Simulation summary

Q: What does PBEsol give for D022 NbAl3 (space group I4/mmm)?
A: The a-axis length is 3.823 Å, the unit-cell edge length c is 8.569 Å, the calculated density is 4.609 g/cm3, the average distance from each atom to its closest neighbor is 2.704 Å, the shortest Al–X distance (X in the first shell) is 2.704 Å and the maximum first-shell bond length around aluminum is 2.871 Å.
As measured, NbAl3 (I4/mmm) has a = 3.832, c = 8.597 Å (D0_22, polycrystal, about 0.9 at.% Ni dissolved, X-ray diffraction). As measured, NbAl3 (DO22, I4/mmm) has a density of 4.5 g/cm³ (approximate).